r2SCAN molecular dynamics run on alpha-cristobalite SiO2 (101) (fluorine coverage: 4.9 atoms/nm²), recoil ejection of O from the surface, kick 25° from the outward normal at a random open azimuth to the O atom, which has 2 O-Si bonds to the surface and lies 1.42 Å below the highest atom, 1.63 nm² cell at 0 K (remark: not checked against measurements) finished: minimum recoil energy for ejection = 13.5 eV, recoil threshold energy normalised by the frozen-atom removal energy = 1.42
r2SCAN molecular dynamics run on Si(111), with one H on each top Si atom, then modified (added HCl: 2.6 per nm²), recoil ejection of H from the surface, kick along the outward normal to the H atom, which has 1 H-Si bond to the surface and lies 0.70 Å below the highest atom, 1.15 nm² cell at 0 K (remark: this method missed its lab check on differences between elements' cohesive energies) finished: minimum recoil energy for ejection = 3.68 eV, recoil threshold energy normalised by the frozen-atom removal energy = 1.02